Task: estimate the HSE06 result for Fe5 Sc1 Ta4 [P4/mmm] (remark: doubtful: it includes the strain energy of another functional's geometry).
Answer: energy of formation 0.16 eV per atom

Q: What does PBEsol give for Li4 P2 Zn1 [R$\bar{3}$m]?
A: The hole mass (harmonic mean over directions) is 0.622 m_e.

Q: What does HSE06 give for Cu4Zn2SiGeSe6Te2 [Pm]?
A: The volume is 23.1 Å³ per atom.

Task: estimate the SCAN result for Ge1 Rh2 Si1 Sr1 [P4/nmm] (remark: doubtful).
Answer: density of states within about 0.2 eV of the Fermi level 0.507 states/eV per atom